Simulation summary

[HSE06 ΔSCF] a-ZrO₂-coated a-Al₂O₃, Zr atom (bonded to 6 O at 2.03 to 2.31 Å; 2.5 Å from the defect's centre; 4.1 Å into the amorphous ZrO2 from the interface) at an O vacancy (charge +1; spin moment 1 μB; 5.6 Å into the amorphous ZrO2 from the interface) in a stack (remark: atoms' shifts narrowly missed their lab check; one small model of the interface; the mean of any spin-split line; includes a wider rearrangement of the stack): ΔBE(Zr 3d) vs. the interior mean of defect-free amorphous ZrO₂ = -1.08 eV